Computed values

DD-r²SCAN gives N on O's site in alpha-Al2O3 (R-3c) (net spin 0 μB at charge +1 and 1 μB at charge 0) (remark: the spin is unsure; a lower electronic state was found; such values missed their lab check) an Eem for electron capture at q = +1 (vertical, if radiative) of 2.63 eV and a Franck-Condon photoionization energy for hole release from charge +1 of 7.52 eV.
r2SCAN meta-GGA predicts that an Os atom occupying a Ga lattice site in β-Ga2O3 (Ga site, CN = 6 (O), d_avg = 2.00 Å, M = 3 μB (q = +2), 2 μB (q = +1)) (remark: the host also self-traps holes; such energies were too low in their lab check) has a vertical emission energy for radiative hole capture at charge state +1 of 0.42 eV and a Franck-Condon photoionization energy for hole release from charge +2 of 2.03 eV.
HSE06 hybrid DFT gives a complex of an Al atom occupying a Hf lattice site and an Al atom occupying a Hf lattice site in monoclinic HfO2 (total magnetic moment 1 μB for q = +1 and 0 μB for q = 0) (remark: the same atoms are lower as another defect; such energies were too low in their lab check) an Eem for electron capture at q = +1 (vertical, if radiative) of 3.32 eV.
HISS gives Co on Si's site in 3C-SiC (F-43m) (net spin 4 μB at charge -1 and 3 μB at charge -2) (remark: the spin is unsure; such values missed their lab check) an Eem for electron capture at q = -1 (vertical, if radiative) of 0.41 eV, a vertical electron photoionization energy of the defect in charge state -2 of 0.99 eV, a vertical emission energy for radiative hole capture at charge state -2 of 1.76 eV and a Franck-Condon photoionization energy for hole release from charge -1 of 2.34 eV.
DD-r²SCAN predicts that Rh on Hf's site in HfZrO4 (Pc) (net spin 1 μB at charge 0 and 0 μB at charge -1) (remark: the host also self-traps holes; such values missed their lab check) has a vertical emission energy for radiative hole capture at charge state -1 of 1.35 eV and a Franck-Condon photoionization energy for hole release from charge 0 of 3.20 eV.
r2SCAN meta-GGA gives a complex of a N monovacancy and an interstitial H atom in β-Si3N4 (No. 176) (N sublattice position coordinated by 3 Si atoms, mean separation 1.74 Å, total spin magnetization 0 μB (charge state 0), 1 μB (charge state -1), metastable state of the 0 defect) (remark: one charge is never the lowest (negative U); such energies were too low in their lab check) an Eem for electron capture at q = 0 (vertical, if radiative) of 0.42 eV, a vertical electron photoionization energy of the defect in charge state -1 of 3.21 eV, a vertical emission energy for radiative hole capture at charge state -1 of 1.78 eV and a Franck-Condon photoionization energy for hole release from charge 0 of 4.57 eV.
DD-r²SCAN gives a Tc atom occupying a Si lattice site in α-quartz SiO2 (total magnetic moment 1 μB for q = +2 and 2 μB for q = +1) (remark: such values missed their lab check) an Eem for electron capture at q = +2 (vertical, if radiative) of 7.55 eV, a vertical electron photoionization energy of the defect in charge state +1 of 10.12 eV, a vertical emission energy for radiative hole capture at charge state +1 of 0.46 eV and a Franck-Condon photoionization energy for hole release from charge +2 of 3.03 eV.
HISS predicts that a complex of a substitutional Bi dopant and an interstitial Cl atom in c-Si (total magnetic moment 1 μB for q = +1 and 0 μB for q = 0) (remark: it has rearranged away from the named sites; one charge is never the lowest (negative U); the pair isn't bound at some charges; such values missed their lab check) has an Eem for electron capture at q = +1 (vertical, if radiative) of 0.60 eV, a vertical electron photoionization energy of the defect in charge state 0 of 0.91 eV, a vertical emission energy for radiative hole capture at charge state 0 of 0.51 eV and a Franck-Condon photoionization energy for hole release from charge +1 of 0.82 eV.
HISS predicts that a C atom occupying an O lattice site in m-ZrO2 (O site, CN = 3 (Zr), d_avg = 2.09 Å, M = 0 μB (q = +4), 1 μB (q = +3)) (remark: it has rearranged away from the named sites; such values missed their lab check) has an Eem for electron capture at q = +4 (vertical, if radiative) of 1.64 eV and a vertical electron photoionization energy of the defect in charge state +3 of 4.44 eV.
HSE06 hybrid DFT gives a complex of a Te atom occupying an As lattice site and an As monovacancy in zinc-blende GaAs (total magnetic moment 1 μB for q = +1 and 0 μB for q = 0) (remark: one charge is never the lowest (negative U); such energies were too low in their lab check) an Eem for electron capture at q = +1 (vertical, if radiative) of 0.50 eV and a Franck-Condon photoionization energy for hole release from charge +1 of 0.85 eV.
HSE06 hybrid DFT predicts that a complex of an Al atom occupying a Zn lattice site and a Zn monovacancy in ZnGaInO4 (No. 10) (cation-ordered structure, total magnetic moment 1 μB for q = 0 and 0 μB for q = -1) (remark: one charge is never the lowest (negative U); such energies were too low in their lab check) has an Eem for electron capture at q = 0 (vertical, if radiative) of 0.77 eV, a vertical electron photoionization energy of the defect in charge state -1 of 3.01 eV and a Franck-Condon photoionization energy for hole release from charge 0 of 2.25 eV.
DD-r²SCAN gives an Os atom occupying a Ti lattice site in rutile TiO2 (No. 136) (total magnetic moment 3 μB for q = +1 and 2 μB for q = 0) (remark: depends on the cell's size; such values missed their lab check) an Eem for electron capture at q = +1 (vertical, if radiative) of 0.27 eV and a vertical electron photoionization energy of the defect in charge state 0 of 1.99 eV.
HISS predicts that P on N's site next to interstitial H in wurtzite GaN (P63mc) (net spin 1 μB at charge 0 and 0 μB at charge -1, in a metastable form at charge 0) (remark: one charge is never the lowest (negative U); such values missed their lab check) has an Eem for electron capture at q = 0 (vertical, if radiative) of 0.83 eV, a vertical electron photoionization energy of the defect in charge state -1 of 2.74 eV, a vertical emission energy for radiative hole capture at charge state -1 of 1.31 eV and a Franck-Condon photoionization energy for hole release from charge 0 of 3.22 eV.
DD-r²SCAN predicts that a Sb atom occupying an Y lattice site in cubic Y2O3 (Y site, CN = 6 (O), d_avg = 2.28 Å, M = 1 μB (q = -1), 0 μB (q = -2)) (remark: one charge is never the lowest (negative U); the host also self-traps holes; such values missed their lab check) has a vertical emission energy for radiative hole capture at charge state -2 of 3.86 eV and a Franck-Condon photoionization energy for hole release from charge -1 of 6.15 eV.
HISS predicts that Sc on Hf's site in HfSiO4 (I41/amd) (net spin 2 μB at charge +1 and 1 μB at charge 0) (remark: the same atoms are lower as another defect; such values missed their lab check) has an Eem for electron capture at q = +1 (vertical, if radiative) of 6.00 eV and a Franck-Condon photoionization energy for hole release from charge +1 of 2.21 eV.
HISS gives a complex of the C self-interstitial and an interstitial H atom in diamond (C) (total magnetic moment 0 μB for q = +1 and 1 μB for q = 0) (remark: such values missed their lab check) an Eem for electron capture at q = +1 (vertical, if radiative) of 4.60 eV, a vertical electron photoionization energy of the defect in charge state 0 of 4.83 eV, a vertical emission energy for radiative hole capture at charge state 0 of 1.19 eV and a Franck-Condon photoionization energy for hole release from charge +1 of 1.42 eV.